DFT results

[SG4] Hf4MoC3N2 (R-3m): average DOS within approximately ±0.4 eV of the Fermi level = 0.254 states/eV per atom